Q: What does PBE give for a 2D sheet of ordered W<sub>0.5</sub>Mo<sub>0.5</sub>O<sub>3</sub>?
A: The lattice constant a is 3.737 Å, the lattice constant b is 3.776 Å, the mean distance to the nearest neighbour is 1.805 Å, the height between the outermost atoms is 6.482 Å, the shortest distance from Mo to its first shell of neighbours is 1.673 Å and the longest distance from Mo to its first shell of neighbours is 1.673 Å.